DFT results

The (010) surface plane of Ca$_{2}$ScOsO$_{6}$ (P2$_{1}$/c, no. 14) (t$_{film}$ = 11.2 Å) was studied in r²SCAN (remark: not the ground state), where its max. atomic spin moment m$_{s}$ equals 1.574 Bohr magnetons. Mg$_{2}$ZnHgSi$_{4}$As$_{8}$ (Pm, no. 6) was studied in LDA (remark: doubtful: it includes the strain energy of another functional's geometry), where its formation enthalpy equals -0.10 eV atom⁻¹. Within r²SCAN, the (0001) surface plane of Pt$_{2}$Au (P$\bar{3}$m1, no. 164) (t$_{film}$ = 20.9 Å) is found to have an electron work function of 5.90 eV. The (100) surface plane of TiCu$_{4}$ (Pnma, no. 62) (t$_{film}$ = 6.7 Å) was studied in r²SCAN, where its electron work function equals 4.34 eV. The (100) surface of In2GaAsSb2 (I-4m2) (11.0 Å film) was studied in r²SCAN+D3(BJ), where its electron affinity equals 4.02 eV. Within HSE06, the (100) surface plane of Zr$_{2}$PtNi$_{2}$ (P4/mbm, no. 127) (t$_{film}$ = 3.4 Å) (remark: doubtful) is found to have an electronic DOS in a window of about ±0.2 eV centered on the Fermi energy of 0.683 states/eV per atom. A 2D slab of Pt$_{3}$TeS$_{5}$ (Cm, no. 8) (2 monolayers) was studied in OFR2 (remark: doubtful), where its electron affinity equals 4.16 eV. The (10-11) surface of PtAg2 (P-3m1) (9.2 Å film) was studied in MGGAC, where its electron work function equals 4.61 eV. Mg$_{2}$In$_{9}$Ga (P4/mmm, no. 123) was studied in HSE06, where its electronic DOS in a window of about ±0.4 eV centered on the Fermi energy equals 0.375 states/eV per atom. The (100) surface of IrO2 (P42/mnm) (4.5 Å film) was studied in LDA, where its electronic DOS in a window of about ±0.2 eV centered on the Fermi energy equals 0.922 states/eV per atom. TaV$_{3}$B$_{4}$ (Cm, no. 8) was studied in PBEsol, where its computed energy gap equals 0.00 eV. Within LDA, the point defect Zn$_{Cu}$ in Ca$_{3}$Cu$_{2}$ (P4/mbm, no. 127) (1 out of 12) (remark: doubtful: it includes the strain energy of another functional's geometry) is found to have a substitutional energy of -0.24 eV.